At the r2SCAN+rVV10 level, a single Br atom on a freestanding h-BN monolayer with one B vacancy (at the penetration transition state) shows a net spin moment of 0.00 μB.
At the r2SCAN+rVV10 level, a slab model of the orthorhombic Pca21 ZrO2 (111) surface (free-standing, 2 cation layers) (polar axis [001], positive face: F⁻ added, negative face: O → F, 1 each per 46 Å²) (remark: not checked against measurements) shows a mean bond length of O bound to 4 cations (at the polarization's negative face) of 2.20 Å and a mean Bader charge of O bound to 4 cations (at the polarization's negative face) of -1.33 e.
According to HSE06+D3(BJ)//r2SCAN+rVV10, a single Ru adatom on Si(100)-(2×1), with one NH2 and one H on each dimer, and every NH2 on the same side of the row (not restricted to non-reactive adsorption) (remark: the same calculation in r2SCAN+rVV10 missed its lab check; may include a change of the surface itself; an atom lies within the surface; it reacts with the surface, and a lower structure may well be missing) has a binding energy against the free atom (positive if bound) of 4.44 eV.
At the DFT (PBEsol) level, 6.25 cat% Al-doped t-ZrO2 (P42/nmc) with charge-compensating vacancies on 1.56% of the oxygen sites and dopants filling, one after another, neighboring cation layers normal to the polar-phase b axis (Zr30Al2O63 cell at its equilibrium lattice parameters) (remark: not checked against measurements) shows a calculated band gap (counting any defect levels) of 3.9 eV.
According to DFT (PBEsol), a substitutional Ir impurity (Ir_Ta) in body-centered cubic tantalum (remark: this method missed its lab check) has a relaxation volume of -5.1 Å³, a slope of the formation energy with tensile biaxial strain in the (110) plane of 63 meV/% and a slope of the formation energy with tensile strain under uniaxial stress along [100] of 17 meV/%.
According to DFT (r2SCAN), an O atom (bonded to 1 In and 2 Ga; 3.82 Å from the defect) at an O vacancy holding two H (charge +2; as one H on metal and a hydroxyl; the missing O was bonded to 2 In and 1 Zn; nearest metals In at 2.1 Å, Zn at 2.1 Å, In at 2.2 Å, Ga at 2.9 Å and Zn at 3.4 Å) in a-InGaZnO4 (cooling rate 3 K/ps) (remark: not checked against measurements; a learned potential made the glass; without the cell's charged background, about 0.2 eV higher per unit of positive charge; with the core hole its sign may differ) has an initial-state O 1s binding-energy shift (relative to its element's mean in the defect-free film) of 0.56 eV and an initial-state O 1s binding-energy shift (relative to the same atom without the defect) of 0.11 eV.
At the ωB97M-V//ωB97X-D3(BJ) level, the gas-phase electron-impact dissociative ionization IF5 + e⁻ → F⁺ + IF4 + 2e⁻ (remark: not checked against measurements) shows a thermochemical threshold energy at 0 K of 21.18 eV.
According to r2SCAN+rVV10, t-phase (P42/nmc) ZrO2 with Ge dopants on 6.25% of cation sites and non-charge-compensating vacancies on 1.56% of O sites (0 GPa, Zr30Ge2O63 quasirandom supercell, single configuration) (remark: not checked against measurements) has a calculated band gap (counting any defect levels) of 3.2 eV.
According to transition-state theory on ωB97M-V//r2SCAN+rVV10, the reaction SiH4 → SiH3* + H* on a-HfO2 with an OH site density of 6.7 sites/nm² (at a gas pressure of 10 Pa, in a 1.19 nm² simulation cell) (remark: r2SCAN+rVV10 missed its lab check on sticking probabilities; a higher saddle may lie on the way; one patch of a glass that a learned potential made; other bonds change too; the saddle covers only part of the step; with estimated vibrations) has a log10 of the rate constant of the reaction from the adsorbed state in s⁻¹ (250 °C) of 2.2.
At the r2SCAN+rVV10 level, HCl adsorbed on bare TaC(100) (coverage 0.78 per nm², intact) (remark: at best metastable, as a reacted form is lower in r2SCAN+rVV10) shows a net Bader charge on the adsorbate of -0.11 e and a work function change on adsorption of 0.42 eV.
According to ωB97X-D3(BJ), gaseous TaHF3⁻ (singlet, anion of: trifluorohydridotantalum) has a largest F-Ta-H angle of 154 degrees.
At the DFT (r2SCAN) level, a Si-on-Y substitution (Si_Y) in cubic yttrium oxide (Ia-3) (charge -1, C1 symmetry, atom: the defect's Si, with 3 O and 3 Y as neighbours) shows an on-site force constant (stiffest axis, with all other atoms held) of 30.7 eV/Å², an on-site force constant (middle axis, with all other atoms held) of 28.2 eV/Å² and an on-site force constant (softest axis, with all other atoms held) of 21.6 eV/Å².